{"compound": "gaseous WCl4(OiPr)2", "system": "name: tetrachlorodiisopropoxotungsten", "method": "G0W0@ωB97X-D3(BJ)//ωB97X-D3(BJ)", "remark": "not checked against measurements", "binding energy of occupied level 31 counted down from the HOMO, degenerate levels counted once [eV]": 24.2, "binding energy of occupied level 32 counted down from the HOMO, degenerate levels counted once [eV]": 24.9, "binding energy of occupied level 33 counted down from the HOMO, degenerate levels counted once [eV]": 25.0, "binding energy of occupied level 34 counted down from the HOMO, degenerate levels counted once [eV]": 31.0, "binding energy of occupied level 35 counted down from the HOMO, degenerate levels counted once [eV]": 31.7}
{"compound": "gaseous Cu(nacnac)(PF3)", "system": "name: (N,N'-dimethyl-2,4-pentanediiminato)(trifluorophosphine)copper", "method": "G0W0@ωB97X-D3(BJ)//ωB97X-D3(BJ)", "remark": "not checked against measurements", "binding energy of occupied level 31 counted down from the HOMO, degenerate levels counted once [eV]": 22.6, "binding energy of occupied level 32 counted down from the HOMO, degenerate levels counted once [eV]": 23.5, "binding energy of occupied level 33 counted down from the HOMO, degenerate levels counted once [eV]": 24.1, "binding energy of occupied level 34 counted down from the HOMO, degenerate levels counted once [eV]": 27.7, "binding energy of occupied level 35 counted down from the HOMO, degenerate levels counted once [eV]": 38.3, "binding energy of occupied level 36 counted down from the HOMO, degenerate levels counted once [eV]": 39.8}